Simulation summary

formula & space group & case & functional & remark & result \\
\hline
BaSeS₂ & P4̄2₁m & - & r²SCAN+rVV10 and r²SCAN & - & Fröhlich α (electrons) 1.61; electron-polaron binding energy E_b 37 meV; effective mass of the electron polaron 0.92 m_0; Frohlich coupling strength for holes 2.05; hole polaron binding energy 47 meV; hole effective mass including the polaron correction 1.9 m_0 \\
VSrAsO₆ & P3̄1c & holes & HSE06 + spin-orbit coupling & The holes are so heavy that they may hop rather than move in bands, which the calculation assumes & Seebeck coefficient (1e+18 cm⁻³ doping, 600 K) 858 μV K⁻¹; Seebeck coefficient (1e+19 cm⁻³ doping, 600 K) 660 μV K⁻¹; Seebeck coefficient (1e+20 cm⁻³ doping, 600 K) 462 μV K⁻¹; Seebeck coefficient (1e+21 cm⁻³ doping, 600 K) 265 μV K⁻¹ \\